DFT results

At the r2SCAN level, Y2MnPt3Si4 [P-4m2] shows a unit-cell edge length a of 4.105 angstrom and a c-axis lattice parameter of 9.886 angstrom.
At the r2SCAN level, a Zn-on-Au substitution (Zn_{Au}) in Y6AuAg5 [P2/m, monoclinic] (1-in-4 replacement) shows a unit-cell edge length a of 5.118 angstrom, a unit cell dimension b of 7.222 angstrom, a c-axis lattice parameter of 8.084 angstrom, an average distance from the impurity site to the 8 nearest atoms of 3.127 angstrom and a relative change in mean atomic volume of -0.018 %.
At the r2SCAN level, Pb substituting for Al (site 6 of 7) in InAl7P2As6 [Pm] (1 in 14) shows a unit-cell edge length a of 7.032 angstrom, a unit cell dimension b of 4.041 angstrom, a c-axis lattice parameter of 13.41 angstrom, an average distance from the impurity site to the 4 nearest atoms of 2.737 angstrom and a relative change in mean atomic volume of 2.414 %.
At the r2SCAN level, an As-on-P substitution (As_{P}) (site 2 of 3) in InAl4N2P3 [R3m, rhombohedral] (4.76% As-doped) shows a unit-cell edge length a of 3.653 angstrom, a c-axis lattice parameter of 44.91 angstrom, an average distance from the impurity site to the 4 nearest atoms of 2.363 angstrom and a relative change in mean atomic volume of 0.311 %.
At the PBEsol level, Si7C4Ge3 [P1, triclinic] shows a unit-cell edge length a of 3.282 angstrom, a unit cell dimension b of 4.822 angstrom and a c-axis lattice parameter of 12.67 angstrom.
At the r2SCAN level, La6IrO12 [R-3, rhombohedral] shows a unit-cell edge length a of 10.31 angstrom and a c-axis lattice parameter of 9.925 angstrom.
At the HSE06 level, Ga3Al2P4Sb [Cm] shows a unit-cell edge length a of 13.13 angstrom, a unit cell dimension b of 3.961 angstrom, a c-axis lattice parameter of 9.697 angstrom, a ρ_calc of 3.851 g/cm3, a mean NN distance of 2.392 angstrom and a conventional-cell β of 119.5 °.
According to HSE06, a Se-on-Mg substitution (Se_{Mg}) in MgSiO3 post-perovskite (25% Se-doped) has a unit-cell edge length a of 2.761 angstrom, a unit cell dimension b of 10.21 angstrom, a c-axis lattice parameter of 6.671 angstrom, an average distance from the impurity site to the 8 nearest atoms of 2.433 angstrom and a relative change in mean atomic volume of 11.90 %.
According to r2SCAN, a Pd-on-Cu substitution (Pd_{Cu}) (site 1 of 3) in Co6NiCu3 [P3m1, trigonal] (16.7% Pd-doped) has a unit-cell edge length a of 2.499 angstrom, a c-axis lattice parameter of 20.68 angstrom, an average distance from the impurity site to the 12 nearest atoms of 2.582 angstrom and a relative change in mean atomic volume of 2.210 %.
According to r2SCAN, Ta5Al3 [Fmmm, orthorhombic] has a unit-cell edge length a of 9.586 angstrom, a unit cell dimension b of 9.595 angstrom and a c-axis lattice parameter of 11.79 angstrom.
According to r2SCAN, Bi substituting for V in A15 V3Pt [Pm-3n] (1 in 24) has a unit-cell edge length a of 4.824 angstrom, an average distance from the impurity site to the 14 nearest atoms of 2.892 angstrom and a relative change in mean atomic volume of 2.569 %.
According to r2SCAN, Ge8Si5C3 [Cm, monoclinic] has a unit-cell edge length a of 6.355 angstrom, a unit cell dimension b of 3.669 angstrom and a c-axis lattice parameter of 24.32 angstrom.